Simulation summary

We ran PET-OMat-S (machine-learned potential) on fergusonite yttrium orthoniobate (010) (C2/c, no. 15) (10.9 Å slab) and found that its surface energy is 1.01 J/m2.
When wolframite-type indium orthoniobate (001) (7.7 Å slab) is calculated with r2SCAN, the surface energy is 1.43 J/m2.
When the (010) surface plane of MgGeAs2 (magnesium germanium diarsenide) (Pna2_1, no. 33) (8.4 Å slab) is calculated with PBE+D3(BJ) (remark: doubtful: it includes the strain energy of another functional's geometry), the surface energy is 0.69 J/m2.
We ran PET-OMat-S (machine-learned potential) on the (100) surface of B2AlN3 (I-4m2) (6.8 Å film) and found that its surface energy is 2.00 J/m2.
When Al8Co3 (100) (C2/m, no. 12) (12.1 Å slab) is calculated with LDA, the surface energy is 1.11 J/m2.
We ran WC on the (100) surface of Au3In (Pmmn) (9.4 Å film) (remark: doubtful: it includes the strain energy of another functional's geometry) and found that its surface energy is 0.77 J/m2.
When fcc titanium (110) (5.7 Å slab) is calculated with MACE-MPA-0 (machine-learned potential), the surface energy is 1.82 J/m2. Experimentally, Ti (phase not stated) has a mean surface energy of 1.69 J/m² (solid-vapor, at the melting point).
When the (11-20) surface of MoSi3C4 (P3m1) (6.2 Å film) is calculated with rev-vdW-DF2 (remark: doubtful: it includes the strain energy of another functional's geometry), the surface energy is 2.60 J/m2.